With DFT (PBEsol), we obtain for orthorhombic LiSnNO in Pmmn, orthorhombic a calculated band gap of 1.13 eV.

With hybrid DFT (HSE06), we obtain for trigonal LaGaWO6 in P312, trigonal a calculated band gap of 4.25 eV.

With DD-r2SCANH, we obtain for tetragonal MgZn4S3Se2 in I-4m2, tetragonal (constrained to the CdZn4S3Se2 lattice) a calculated band gap of 3.57 eV.

Calculations on rhombohedral LuSiO in R-3m, rhombohedral (+3.38% shear, axes [11-20] and [1-100]) with LDA (VWN) yield a calculated band gap of 0.50 eV.

With PBE0, we obtain for trigonal Pb3ZnS2Te2 in P3m1, trigonal a calculated band gap of 2.09 eV.

Calculations on monoclinic Be2Zn2TeS3 in Cm, monoclinic with rMS-RPBEl yield a calculated band gap of 1.62 eV.

Calculations on C5H13Cl3N2Cd in P21 with LAK yield a calculated band gap of 4.98 eV.

With DFT-LDA, we obtain for cubic CsRbCdNiF6 in F-43m, cubic (magnetic moments reversed on every other (001) plane) a calculated band gap of 0.96 eV.

With hybrid DFT (HSE06), we obtain for rhombohedral Sc2FeCo3 in R-3m, rhombohedral ((0001) in-plane biaxial strain of +1.6%, no out-of-plane cell relaxation) a calculated band gap of 0.00 eV.

With vdW-DF-C09, we obtain for monoclinic WNb3S7Te in Pm, monoclinic (+1.2% isotropic strain within the (001) plane) a calculated band gap of 0.00 eV.

Calculations on monoclinic ruthenium tetroxide (RuO4) in C2/c, monoclinic (at 6 GPa) with B1WC yield a calculated band gap of 3.20 eV.

With hybrid DFT (HSE06), we obtain for cubic MoMnAs in P-43m, cubic a calculated band gap of 0.00 eV.